Calculated properties

## Fe2VF9 in P-3m1
r²SCAN results
magnetization M: 0.00 Bohr magnetons per atom